Within r²SCAN, ZnRu2Nb (Fm-3m, #225) is found to have an interband ε2 (0.5 eV) of 88, an interband ε2 (0.75 eV) of 15, an interband ε2 (1 eV) of 5.9, an interband ε2 (1.25 eV) of 9.0, an interband ε2 (1.5 eV) of 17 and an interband ε2 (2 eV) of 26.
Within r²SCAN, ZnPt4La2As3 (P-4m2, #115) is found to have a quadrupole coupling size (Zn) of 0.526 MHz and a highest NQR line (Zn) of 0.158 MHz.
Within r²SCAN+rVV10, Pa2CsBr8 (P-1, #2) is found to have an electron effective mass of 8.40 electron masses.
C13H18N6O (P-1, #2) was studied in r²SCAN + SOC, where its valence spin splitting equals 0.00 meV, its valence spin splitting coefficient α equals 0.00 eV Å, its conduction spin splitting equals 0.00 meV and its conduction spin splitting coefficient α equals 0.00 eV Å.
Within r²SCAN, AuPtPd (C2/m, #12) is found to have a nearest neighbours (Pt–Pt) of 2.75 Å, a nearest neighbours (Pd–Pd) of 2.77 Å and a nearest neighbours (Au–Au) of 2.79 Å.
BiSn2Au2 (P4/mbm, #127) was studied in r²SCAN, where its nearest neighbours (Au–Au) equals 2.92 Å, its nearest neighbours (Au–Sn) equals 2.97 Å and its nearest neighbours (Au–Bi) equals 3.10 Å.
NaAcOsO6 (P312) was studied in HSE, where its calculated band gap equals 2.2 eV.
Within r²SCAN+rVV10, Bi2GaCa2 (Cmc2_1, #36) is found to have an interband ε2 (0.5 eV) of 1.4, an interband ε2 (0.75 eV) of 4.3, an interband ε2 (1 eV) of 6.0, an interband ε2 (1.25 eV) of 6.4, an interband ε2 (1.5 eV) of 9.9 and an interband ε2 (2 eV) of 18.
MgFeGe2O6 (C2/c) was studied in r²SCAN+U, where its electrons per atom (filled shells, Fe 3d) equals 6.2, its band centre from the valence band top (filled shells, Fe 3d) equals -3.39 eV, its electrons per atom (filled shells, Ge 4s) equals 0.5, its band centre from the valence band top (filled shells, Ge 4s) equals -9.54 eV, its electrons per atom (filled shells, Ge 4p) equals 1.0 and its band centre from the valence band top (filled shells, Ge 4p) equals -6.46 eV.
Within r²SCAN+rVV10, Re3Se4Cl (P-1, #2) is found to have a hole mass (at 22° from [1−1−1]) of 0.59 m_e, a hole mass (along [101]) of 1.2 m_e and a hole mass (at 24° from the normal to the ac plane) of 1.9 m_e.
C15H14FNO2 (C2, #5) was studied in r²SCAN+rVV10, where its distance to the next valence band equals 0.15 eV.
Within r²SCAN, Pt2RhFe2 (C2/m, #12) is found to have a bulk modulus of 222 GPa.
C17H18ClNO (P-1) was studied in r²SCAN+rVV10, where its electron effective mass equals 12.00 electron masses.
Within r²SCAN, EuPdPt (Imma) is found to have a states at the Fermi level per eV per atom of its element (Eu 5d) of 0.29, a states at the Fermi level per eV per atom of its element (Eu 4f) of 0.95, a states at the Fermi level per eV per atom of its element (Pd 4d) of 0.45 and a states at the Fermi level per eV per atom of its element (Pt 5d) of 0.51.
Hf2RuPt5 (Pbam) was studied in r²SCAN, where its plasma frequency equals 3.48 eV, its rms Fermi velocity equals 3.61 ×10⁵ m/s, its resistivity times mean free path equals 16.6 ×10⁻¹⁶ Ω m², its lowest plasma frequency equals 3.29 eV, its highest plasma frequency equals 3.68 eV and its resistivity times mean free path along best axis equals 15.8 ×10⁻¹⁶ Ω m².
Ti2Te (I4/mmm) was studied in r²SCAN, where its nearest neighbours (Ti–Ti) equals 2.88 Å and its nearest neighbours (Ti–Te) equals 2.90 Å.